Computed values

amorphous 2:1:2 indium-gallium-zinc oxide, O atom (bonded to 2 Ga and 2 Zn at 1.91 to 2.09 Å), defect-free, melt-quenched sample 1 | HSE06 on r²SCAN geometries (remark: such values missed their lab check; a learned potential made the glass) | quadrupole coupling C_Q of ¹⁷O -2.98 MHz
amorphous In-Ga-Zn oxide (In:Ga:Zn = 4:2:3), O atom (bonded to 2 In, 1 Ga and 1 Zn; 2.28 Å from the defect) at an O vacancy holding one H (charge -1; as H on metal; the missing O was bonded to 2 In and 2 Zn; nearest metals Zn at 1.8 Å, Zn at 1.9 Å, In at 2.1 Å, In at 2.5 Å and Zn at 3.6 Å) | LAK on r²SCAN geometries (remark: such values missed their lab check; a learned potential made the glass; it may ionize in a larger cell; metals trap two of the electrons, and in HSE06 such forms are almost never as stable as charge +1) | quadrupole coupling C_Q of ¹⁷O 1.10 MHz
a-InGaZnO4 obtained at a quenching rate of 3 K ps⁻¹, O atom (neighbours Ga at 1.90 Å (which has 3 O), Zn at 1.97 Å (4 O), In at 2.14 Å (5 O); 1.94 Å from the defect) at an O vacancy holding one H (charge -1; as H on metal; the missing O was bonded to 3 Ga; nearest metals Ga at 1.9 Å, Ga at 2.4 Å, Ga at 2.5 Å, Ga at 2.7 Å and Zn at 3.4 Å) | r²SCAN (remark: such values missed their lab check; a learned potential made the glass; it may ionize in a larger cell; metals trap two of the electrons, and in HSE06 such forms are almost never as stable as charge +1; the sign means little, as η is near 1) | quadrupole coupling C_Q of ¹⁷O 4.35 MHz | field-gradient asymmetry η 0.99
amorphous In-Ga-Zn oxide (In:Ga:Zn = 3:1:1), O atom (bonded to 2 In and 1 Ga; 3.39 Å from the defect) at interstitial H (charge +1; as a hydroxyl; nearest metals Ga at 2.5 Å, Zn at 2.6 Å, In at 2.7 Å, In at 2.9 Å and In at 3.1 Å) | r²SCAN (remark: such values missed their lab check; a learned potential made the glass) | quadrupole coupling C_Q of ¹⁷O 4.58 MHz | field-gradient asymmetry η 0.44
amorphous In-Zn oxide (In:Zn = 1:1), O atom (bonded to 3 In; 3.63 Å from the defect) at an O vacancy holding one H (charge +1; as H on metal; the missing O was bonded to 4 In; nearest metals In at 2.1 Å, In at 2.1 Å, In at 2.4 Å, In at 2.5 Å and In at 3.6 Å) | r²SCAN (remark: such values missed their lab check; a learned potential made the glass) | quadrupole coupling C_Q of ¹⁷O 5.25 MHz | field-gradient asymmetry η 0.14
amorphous gallium zinc oxide with an atomic Ga:Zn ratio of 1:1, O atom (neighbours Ga at 1.82 Å (which has 4 O), Zn at 1.97 Å (3 O), Zn at 1.98 Å (4 O); 2.76 Å from the defect) at interstitial H (charge -1; as H on metal; nearest metals Zn at 1.7 Å, Zn at 1.9 Å, Ga at 2.4 Å, Ga at 3.2 Å and Zn at 3.3 Å) | r²SCAN (remark: such values missed their lab check; a learned potential made the glass; usually not the lowest form at this charge) | quadrupole coupling C_Q of ¹⁷O 3.96 MHz | field-gradient asymmetry η 0.43
amorphous 1:4:1 indium-gallium-zinc oxide, O atom (bonded to 2 Ga and 1 Zn; 3.60 Å from the defect) at an O vacancy (charge 0; the missing O was bonded to 1 In and 1 Ga; nearest metals Ga at 1.6 Å, In at 1.7 Å, Ga at 2.8 Å, Zn at 3.0 Å and Ga at 3.7 Å) | r²SCAN (remark: such values missed their lab check; a learned potential made the glass) | quadrupole coupling C_Q of ¹⁷O -3.75 MHz | field-gradient asymmetry η 0.86
amorphous 4:1:1 indium-gallium-zinc oxide, O atom (bonded to 3 In; 2.31 Å from the defect) at an O vacancy holding one H (charge +1; as H on metal; the missing O was bonded to 4 In; nearest metals In at 2.0 Å, In at 2.1 Å, In at 2.2 Å, In at 2.8 Å and In at 3.7 Å) | LAK on r²SCAN geometries (remark: such values missed their lab check; a learned potential made the glass) | quadrupole coupling C_Q of ¹⁷O 3.97 MHz
amorphous In-Ga-Zn oxide (In:Ga:Zn = 2:2:1), O atom (bonded to 2 In and 1 Ga at 1.95 to 2.27 Å), defect-free, quenched sample 7 | LAK on r²SCAN geometries (remark: such values missed their lab check; a learned potential made the glass) | quadrupole coupling C_Q of ¹⁷O 3.16 MHz
amorphous gallium zinc oxide with an atomic Ga:Zn ratio of 1:2, O atom (bonded to 3 Zn; to 1 Ga and 2 Zn without the defect; 2.63 Å from the defect) at an O vacancy (charge 0; the missing O was bonded to 2 Ga and 2 Zn; nearest metals Ga at 1.6 Å, Ga at 1.7 Å, Zn at 2.6 Å, Zn at 2.8 Å and Zn at 3.3 Å) | HSE06 on r²SCAN geometries (remark: such values missed their lab check; a learned potential made the glass; includes a lasting rearrangement of the glass) | quadrupole coupling C_Q of ¹⁷O 5.38 MHz
amorphous 2:1:1 indium-gallium-zinc oxide, O atom (of a hydroxyl; neighbours Ga at 1.98 Å (which has 4 O), Zn at 2.26 Å (5 O), In at 2.28 Å (6 O); H at 1.016 Å; 1.02 Å from the defect) at interstitial H (charge +1; as a hydroxyl; nearest metals Ga at 2.3 Å, Zn at 2.5 Å, In at 2.7 Å, Ga at 2.7 Å and Zn at 2.8 Å) | r²SCAN (remark: such values missed their lab check; a learned potential made the glass) | quadrupole coupling C_Q of ¹⁷O 4.49 MHz | field-gradient asymmetry η 0.58
amorphous 3:2:1 indium-gallium-zinc oxide, O atom (bonded to 1 In and 2 Ga at 1.86 to 2.07 Å), defect-free, melt-quenched sample 2 | r²SCAN with semicore states (remark: such values missed their lab check; a learned potential made the glass) | quadrupole coupling C_Q of ¹⁷O 6.31 MHz